Calculated properties

When Ta on Ge's site in diamond-cubic Ge [Fd-3m] (at the measured lattice, charge -1, spin 1, about Td symmetry, nucleus: Ta with 4 Ge at 2.52 Å, part of the defect and with the most spin) is calculated with r2SCAN on HSE06 geometries, the Voronoi spin population of the atom is 1.380 electrons.

We ran DFT (r2SCAN) on H diffusion in bulk W (remark: this method missed its lab check) and found that its migration energy of the H interstitial is 0.22 eV.

When a Ru dopant on an Al site in w-AlN (charge 0, spin 1/2, about C1 symmetry, nucleus: Ru with 4 N at 2.01 to 2.10 Å, part of the defect and with the most spin) is calculated with DD-PBE0 on HSE06 geometries (remark: transition-metal guests' couplings missed their lab check; the orbital term is left out, and may be large), the isotropic hyperfine coupling constant a$_{iso}$ for ruthenium-101 is 54.7 MHz and the ¹⁰¹Ru anisotropic hyperfine constant b (A∥ = a + 2b) is 28.3 MHz.

We ran B3LYP-D4/C-PCM on the first intermediate in the aqueous cleavage of the Si-O bond of SiF3-OTi(OH)3 (a cluster model of a silicate of Ti) by HF (3 further explicit waters, etchant at 1 mol/L, associative path; at this point: adduct) and found that its Si–O_LG distance (LG: leaving group) is 1.643 Å.

We ran DFT (PBEsol) on perovskite-phase PbTiO$_{3}$ with Zr occupying 4 of the Ti sites in 8 formula units (one quasi-random cell, stress-free, space group Cc, pseudocubic axes a ≤ b ≤ c, single domain at 0 K and fixed strain) (remark: the same calculation in r2SCAN+rVV10 missed its lab check; seems to include a switch that may be irreversible; the cell is polar, so this may be a frozen ferroelectric's response) and found that its a-axis large-signal dielectric constant κ for a ±1 MV/cm field swing is 391, its induced dipole moment per unit volume along a at 1 MV/cm (stiffer bias polarity) is 9.89 μC/cm2, its stored energy density ∫E dP from 0 to 1 MV/cm along a, in the stiffer sense is 4.67 J/cm³, its a-axis polarisation induced by a field of 1 MV/cm in the more polarisable sense is 59.20 μC/cm2 and its energy-storage density W at E = 1 MV/cm (E ∥ a, softer sense) is 19.05 J/cm³.

When the reaction Si3H8* → SiH3SiH2* + SiH3* on Si-terminated C54-TiSi2(111) precovered with 3.9 (Cp) per nm² (1.82 nm² cell) is calculated with rev-vdW-DF2 (remark: this method missed its lab check on clean surfaces' barriers; the layer has a lower arrangement that the search missed; the saddle has no imaginary mode on a rigid slab; the layer rearranges into a higher form than its reference, and a lower one may exist; DFT didn't follow the whole path), the transition-state level on the energy profile, with the gas-phase reactant as zero is 1.84 eV.

We ran HSE06 ΔSCF on r2SCAN+rVV10 geometries on a surface N atom (bonded to 3 Si; 0.4 Å below the adsorbate-free surface's top heavy atom) beside reacted CF4 (split into CF2 (on N) and 2 × F (on Si)) on clean β-Si$_{3}$N$_{4}$(0001) surface (coverage 0.67 per nm²) (remark: its lab check passed, but had no case like this; the surface is metastable, as it has a lower form; other products may be lower) and found that its N 1s BE (vs. E$_{vac}$ of the adsorbate-free surface, one-point calibration to experiment) is 403.57 eV and its N 1s binding energy shift relative to the substrate peak is 0.91 eV.

We ran LDA on r2SCAN+rVV10 geometries on a ferroelectric Pca2_1 Hf$_{0.5}$Zr$_{0.5}$O$_{2}$(001) film sandwiched between Mo(110) electrodes under short-circuit conditions (8 cation planes thick, ordered alloy, bcc Mo strained to fit the film, abrupt single-domain model, polarization counted from cubic fluorite, with 1 O removed for each outermost cation at its top interface, polarized away from the top interface) (remark: not checked against measurements) and found that its out-of-plane electric field E$_{z}$ inside the film (negative if antiparallel to P) is 1.7 MV/cm.

When a C atom (bonded to O and 2 C, and to Pd of the surface; C-O 1.32 Å, C-C 1.46 to 1.51 Å, C-surface Pd 2.19 Å) of intact adsorbed acetylacetone (enol) on adsorbate-free Pd (111) facet (coverage 0.95 per nm²) is calculated with PBEsol ΔSCF on r2SCAN+rVV10 geometries (remark: its lab check passed, but had no case like this), the C 1s core-level binding energy relative to E$_{F}$ (calibrated against one experimental peak) is 285.60 eV.

When a Mg dopant on a Hf site neighboring interstitial Cu in monoclinic HfO$_{2}$ [P2$_{1}$/c] (charge 0, spin 1/2, about C1 symmetry, nucleus: O with 1 Cu at 1.91 Å, 2 Hf at 2.07 to 2.16 Å and 1 Mg at 2.14 Å, 1.91 Å from the atom with the most spin) is calculated with r2SCAN on HSE06 geometries, the ¹⁷O NQCC is -3.66 MHz and the Voronoi spin population of the atom is 0.099 electrons.

We ran harmonic transition-state theory on rev-vdW-DF2 on the reaction Al(iPr-amd)(C2H5)2* → Al(iPr-amd)(C2H5)* + C2H5* on Al/Cu-terminated η2-CuAl(001) (axes b < c < a) (iPr-amd: N,N'-diisopropylacetamidinate) (remark: this method missed its lab check on barriers; the barrier may be too low, as DFT didn't follow the whole path) and found that its log10 of the forward rate constant in s⁻¹ at 200 °C is 11.9, its log10 of the forward rate constant in s⁻¹ at 300 °C is 12.3, its log10 of the forward rate constant in s⁻¹ at 400 °C is 12.5, its log10 of the reverse rate constant in s⁻¹ at 300 °C, per site at unit coverages is 1.1 and its log10 of the reaction probability per incident gas molecule at 300 °C is -0.2.

We ran hybrid DFT (HSE06) on a Ca dopant on a Ga site neighboring a Fe dopant on a Ga site in β-Ga$_{2}$O$_{3}$ [C2/m] (charge -1, spin 5/2, on the Ga site with 6 O at a mean 2.00 Å and the Ga site with 6 O at a mean 2.00 Å, about C1 symmetry, nucleus: O with 2 Ga at 1.83 to 1.97 Å, 1 Fe at 2.07 Å and 1 Ca at 2.31 Å, 2.07 Å from the atom with the most spin) and found that its ¹⁷O principal hyperfine coupling constant (smallest in magnitude) is -8.43 MHz, its ¹⁷O principal hyperfine coupling constant (middle by magnitude) is -9.71 MHz, its largest-magnitude principal value of the ¹⁷O hyperfine tensor is -16.2 MHz and its core correction A$_{1c}$ to the ¹⁷O Fermi-contact hyperfine coupling is 2.20 MHz.

We ran DFT (r2SCAN) on an O atom (bonded to 1 In, 1 Ga and 1 Zn; 3.27 Å from the defect) at an O vacancy (charge 0; the missing O was bonded to 1 Ga and 2 Zn; nearest metals Zn at 1.6 Å, Ga at 1.6 Å, Zn at 2.1 Å, Zn at 3.3 Å and Ga at 3.3 Å) in amorphous In-Ga-Zn oxide (In:Ga:Zn = 1:1:2) (remark: such values missed their lab check; a learned potential made the glass; includes a lasting rearrangement of the glass) and found that its ¹⁷O C_Q is 5.27 MHz and its asymmetry parameter η of the electric field gradient tensor is 0.89.

We ran hybrid DFT (HSE06) on oxygen interstitial close to the amorphous Al$_{2}$O$_{3}$/amorphous InGaZn$_{4}$O$_{7}$ interface (5.7 Å into the amorphous InGaZn4O7 from interface 1, bonded to 1 Ga + 2 Zn at charge +1, bonded to 3 Ga at charge -2) (remark: one site in one model; the defect moves or rebonds away from this site; this method missed its lab check; includes rebonding) and found that its vertical defect level above the valence band edge of amorphous InGaZn$_{4}$O$_{7}$, charge state +1 to 0 is 2.79 eV, its reorganisation energy released in charge state 0 after vertical charge transition from +1 is 1.66 eV and its offset ΔQ of the potential energy minima in the configuration coordinate diagram, +1/0 is 6.9 amu^½ Å.

When a vacancy of O next to interstitial H in HfZrO4 [Pc] (on the O site with 2 Hf + 2 Zr neighbours at a mean 2.19 Å, net spin 1 μB at charge 0 and 0 μB at charge -1, in a metastable form at charge 0) is calculated with HSE06 + one-dimensional multiphonon theory (remark: one charge is never the lowest (negative U); one vibration describes it poorly; near or past the s-wave limit, so it only shows fast capture; such values missed their lab check badly, and real capture can be far faster), the σ$_{n}$ (direct multiphonon, 300 K, q = 0) is 9.4e-14 cm², the σ$_{n}$ (direct multiphonon, 150 K, q = 0) is 1.5e-13 cm², the σ$_{n}$ (direct multiphonon, 450 K, q = 0) is 6.8e-14 cm², the electron capture coefficient C$_{n}$ at room temperature by direct multiphonon capture, initial charge state 0 is 8.1e-07 cm³/s and the local Arrhenius activation energy of the electron-capture cross-section σ$_{n}$ at about 300 K, trap charge 0 before capture is -0.02 eV.

We ran DFT (r2SCAN) on InP (F-43m) with F on 3.12% of the P sites (6.1×10²⁰ cm⁻³) (periodic array of neutral dopants, at the undoped r2SCAN+rVV10 lattice, site symmetry mm2, no spin-orbit coupling) (remark: not checked against measurements; another form is close in energy, and other methods may prefer it) and found that its doping-induced shift of the lowest VBM-derived level is -0.099 eV, its spectral weight (SW) of the lowest of the levels split from the top of the valence band is 58 %, its ΔE on doping of the 2nd-lowest split VBM level is 0.000 eV and its spectral weight of the second-lowest sublevel of the split valence band edge is 30 %.

When interstitial F in GaInZnO$_{4}$ [R3m] (ordered model, charge -1, no free-carrier scattering, 1e20 defects/cm³) is calculated with HSE06 (partly with r2SCAN force constants) + T-matrix and Boltzmann transport (remark: the same calculation in r2SCAN missed its lab check on dopants that give free carriers; the defect's scattering is probably a little low; the real, disordered material conducts heat much less well), the average phonon-defect scattering rate at 1 THz is 0.47 ns⁻¹ and the average phonon-defect scattering rate at 1.5 THz is 2.9 ns⁻¹.

When polar orthorhombic (Pca21) HfO2 with Mg on 3.12% of the cation sites and Mo on 3.12% of the cation sites (stress-free, one quasi-random Hf30MgMoO64 cell, single domain, axis 1 the long one and 3 along the polarization as counted from fluorite) is calculated with DFT (PBEsol) (remark: not checked against measurements), the piezoelectric strain constant d$_{33}$ is -1.9 pm/V, the piezoelectric strain constant d$_{31}$ is -4.4 pm/V, the piezoelectric strain constant d$_{32}$ is -1.8 pm/V, the piezoelectric strain constant d$_{15}$ is -3.4 pm/V, the piezoelectric strain constant d$_{24}$ is 8.1 pm/V and the d33,f piezo coefficient of a clamped thin film (c-axis direction) is -3.74 pm/V.

When the band of the Si-O stretch of O bonded to Hf and Si (mixed with the Hf-O stretch of O bonded to Hf and Si; one mode per cell) at the reacting site before the step O-HfCl3* + H2 → O-HfHCl2* + HCl (earlier: HfCl4 binds at O-H and loses Cl as HCl) on α-cristobalite SiO$_{2}$(101) slab bearing 4.9 single silanols (≡Si-OH) per square nanometer of surface (1.6 nm² cell) is calculated with r2SCAN+rVV10 (remark: such values missed their lab check in r2SCAN+rVV10), the ν̃_harm is 1029 cm^-1 and the harmonic wavenumber with deuterium substituted for hydrogen is 1031 cm^-1.

When the aqueous cleavage of the Zn-O bond of Zn(OH)(H2O)2-OSn(OH)3 (a cluster model of an oxide of In, Ga, Zn or Sn, such as IGZO or ITO) by acid hydrolysis with H3O⁺ (3 further explicit waters, etchant at 1 mol/L, hydrolysis) is calculated with ωB97M-V/SMD//B3LYP-D4 (remark: this method missed its lab check; includes the metal's uptake of water; the metal may hold too few waters; forms with a further bridge, which can be much lower, were left out), the ΔG(separated reactants → product complex) at 25 °C is -113.6 kJ/mol.

We ran DFT (r2SCAN) on a Re dopant on a Si site in zircon (ZrSiO$_{4}$) and found that its Bader charge on Re for defect charge state q = +3 is 2.99 e, its Bader charge on Re for defect charge state q = +2 is 2.71 e, its Bader charge on Re for defect charge state q = +1 is 2.43 e, its Bader charge on Re for defect charge state q = 0 is 2.11 e, its Bader charge on Re for defect charge state q = -3 is 1.11 e and its Bader charge on Re for defect charge state q = -5 is 0.38 e.

When the aqueous cleavage of the Si-O bond of Si(OH)3-OSO2OH (a cluster model of SiO2 in sulfuric acid) by water (helped by NH3) (3 further explicit waters, etchant at 1 mol/L, associative path) is calculated with ωB97M-V/SMD//B3LYP-D4 (remark: this method missed its lab check), the Gibbs free energy of the reactant complex relative to the separated reactants at 25 °C is -93.6 kJ/mol, the G$_{rel}$ of the 1st TS (forming Si–O bond, 25 °C, zero at separated reactants) is -64.1 kJ/mol, the ΔG(separated reactants → intermediate adduct) at 25 °C is -78.2 kJ/mol, the Gibbs free energy of TS2 (Si–O bond cleavage) relative to the separated reactants at 25 °C is -59.6 kJ/mol and the ΔG(separated reactants → product complex) at 25 °C is -98.8 kJ/mol.

We ran harmonic transition-state theory on optB88-vdW//rev-vdW-DF2 on the dissociation of adsorbed SiBrN(CH$_{3}$)$_{2}$ into adsorbed SiN(CH$_{3}$)$_{2}$ and adsorbed Br on the Si-terminated (021) surface of ZrSi$_{2}$ (c < a < b setting) (remark: the same calculation in rev-vdW-DF2 missed its lab check on barriers; the barrier may be too low, as DFT didn't follow the whole path) and found that its log10 of the forward rate constant in s⁻¹ at 200 °C is 10.9, its log10 of the forward rate constant in s⁻¹ at 300 °C is 11.1, its log10 of the forward rate constant in s⁻¹ at 400 °C is 11.3 and its log10 of the reverse rate constant in s⁻¹ at 300 °C, per site at unit coverages is 4.4.

We ran optB88-vdW//rev-vdW-DF2 on adsorbed CF$_{3}$C(O)CC(CF)O on θ-CuAl$_{2}$(101) with mixed Al/Cu termination (remark: the same calculation in rev-vdW-DF2 missed its lab check) and found that its formation energy ΔE$_{f}$ with respect to gaseous H$_{2}$O, CH$_{4}$, HF and H$_{2}$ is 8.06 eV.

We ran DFT (r2SCAN) on an N vacancy with added F near the interface of SiO2 on the polar faces of GaN (3.9 Å into the GaN from interface 1, the Ga face, (0001), of GaN against SiO2) (remark: one site in one model; the same calculation in HSE06 missed its lab check) and found that its thermodynamic charge-state transition energy (+2/0) from the valence band top of GaN is 1.94 eV.

When a Hf dopant on an Al site neighboring a Zr dopant on an Al site in corundum (Al$_{2}$O$_{3}$) (charge -1, spin 1/2, about C1 symmetry, nucleus: O with 2 Al at 1.74 to 1.82 Å, 1 Hf at 2.09 Å and 1 Zr at 2.11 Å, 2.11 Å from the atom with the most spin) is calculated with DD-PBE0 on HSE06 geometries, the isotropic ¹⁷O HFCC is 1.44 MHz, the ¹⁷O dipolar hyperfine coupling T (A∥ = a$_{iso}$ + 2T) is -3.75 MHz, the ¹⁷O NQCC is -2.32 MHz and the Voronoi spin population of the atom is 0.051 electrons.

We ran RPBE on Mg at the Σ5 (310)[001] symmetric tilt grain boundary in fcc Ir (one solute atom per 0.94 nm²) (remark: only its sign in r2SCAN was checked against measurements) and found that its Rice-Wang strengthening energy per solute atom (positive = strengthening, negative = embrittling), solute in its most stable site on either fracture surface is -0.73 eV.

When V_O in a-In-Ga-O (In:Ga = 2:1) (180-atom sample no. 4) is calculated with r2SCAN + transition-state theory (remark: a learned potential made the glass; not checked against measurements), the log10 of the Arrhenius prefactor of the diffusivity in cm²/s for charge +2 between 100 and 400 °C is -1.0.

When an O vacancy near the interface of orthorhombic HfO$_{2}$(100) on amorphous SiO$_{2}$ (5.7 Å into the amorphous SiO2 from interface 1, at a site bonded to 2 Si) is calculated with hybrid DFT (HSE06) (remark: one site in one model; this method missed its lab check), the A$_{iso}$(29Si) of the atom with the highest spin population, q = -1 is -1076.1 MHz.

When an Y dopant on an Al site in ordered Ga$_{0.875}$Al$_{0.125}$As [F-43m] (an ordered alloy, with the pure elements as reservoirs) is calculated with r2SCAN with HSE06 band edges (remark: not checked against measurements), the formation energy (E$_{F}$ = E$_{g}$/2) is -0.01 eV and the stable charge state q at midgap E$_{F}$ is 0.00 e.

We ran DFT (r2SCAN) on GaN (P63mc) with Zr on 6.25% of the Ga sites (2.7×10²¹ cm⁻³) (periodic array of neutral dopants, at the undoped r2SCAN lattice, no spin-orbit coupling) (remark: not checked against measurements; the band is ill-defined, so it's taken as rigid; dopant states pin the Fermi level, so the carrier count is an estimate) and found that its Fermi energy measured from the bottom of the conduction band is 1.557 eV.

When gaseous W(CO)2(NO) (name: dicarbonyl(nitrosyl)tungsten) is calculated with binary-encounter-Bethe (BEB) theory on G0W0 levels//ωB97X-D3(BJ) (remark: not checked against measurements), the electron-impact ionization rate constant (Maxwellian EEDF, T$_{e}$ = 2 eV) is 1.1e-15 m³/s, the electron-impact ionization rate constant (Maxwellian EEDF, T$_{e}$ = 3 eV) is 5.9e-15 m³/s, the electron-impact ionization rate constant (Maxwellian EEDF, T$_{e}$ = 5 eV) is 2.8e-14 m³/s and the electron-impact ionization rate constant (Maxwellian EEDF, T$_{e}$ = 10 eV) is 1.2e-13 m³/s.